DFT results

Mg6S2Se3Te [P3m1] by DFT-PBEsol => computed smallest direct gap 1.263 eV
Ca4PTaS8 [C2/m] by DFT-PBE => mean distance from the Ta site to its 6 nearest neighbours 2.422 Å
Hf3Pt [P6_3/mmc] by DFT-PBE => formation energy -0.40 eV per atom
Cu3PSb [P-6m2] by PET-MAD-S 1.6 (machine-learned potential) => lowest optical phonon at the zone centre (negative if imaginary) -80.02 cm⁻¹
Ca2InVO6 [P2_1/c] by LAK (remark: doubtful: it includes the strain energy of another functional's geometry) => formation energy -2.73 eV per atom
AgAlTe2O8 [P2/c] by DFT-r2SCAN => formation energy -1.38 eV per atom
Hf2Ti2C3N [R3m], at 3 GPa by DFT-PBE => volume 11.1 Å³ per atom
cristobalite-type boron phosphate [I-4], +2.25% (001) biaxial strain by DFT-PBEsol => lowest optical phonon at the zone centre (negative if imaginary) 212.8 cm⁻¹
GeSi15 [Amm2], -0.8% (010) biaxial strain by PET-OMAD-S (machine-learned potential) => volume 20.0 Å³ per atom
zinc-blende CdTe [F-43m] by GW (G₀W₀@PBE) => computed band gap 1.15 eV [lab value: band gap 1.5 eV (sphalerite, at Γ)]
Ce2YLuO6 [P3m1] by DFT-PBE (remark: doubtful: it includes the strain energy of another functional's geometry) => formation energy -3.31 eV per atom
Sc2GaN3 [P-3m1] by rSCAN => volume 10.7 Å³ per atom